First-principles data

compound; system; theory; remark; result
oxygen vacancy near the a-Al2O3/a-InGaZn4O7 interface; depth in a-Al2O3 = 0.4 Å, relative to interface 2; HISS; "one site in one model; a metastable level in HSE06; the defect moves or rebonds away from this site; the same calculation in HSE06 missed its lab check"; Fermi level above the amorphous InGaZn4O7 VBM at which charge states +1 and 0 have equal formation energy 3.00 eV
near-interface C_Hf in an a-HfO2/a-InGaZn4O7 stack; within a-HfO2, 1.2 Å beyond interface 1, first shell of 5 O; hybrid DFT (HSE06); "one site in one model; includes a wider rearrangement of the stack; involves a charge at which the stack's own anions bond to each other; this method missed its lab check"; "Fermi level above the amorphous InGaZn4O7 VBM at which charge states +2 and 0 have equal formation energy 1.62 eV; separation between the amorphous InGaZn4O7 conduction-band edge and the +2/0 trap level, EC − Et 0.85 eV; Fermi level above the amorphous HfO2 VBM at which charge states +2 and 0 have equal formation energy 1.36 eV; separation between the amorphous HfO2 conduction-band edge and the +2/0 trap level, EC − Et 4.19 eV"